[EAM (force field)] Fe2CoNi(110) slab in Pmmm, No. 47, slab thickness = 4.0 Å: surface energy = 1.6 J/m2
[HSE06] La6Mn2InGaS14 in P3, No. 143 (remark: not the ground state): net moment = 0.4 μB/atom